Simulation summary

## InSn4 (space group P6/mmm), (21-30) surface
DFT (r2SCAN) results
surface energy: 0.43 J/m²